DFT results

DFT (LDA) run on copper tin phosphide Cu2SnP2 (P-3m1), (10-11)-oriented surface, thickness t = 8.8 Å finished: E_vac − E_F = 4.8 eV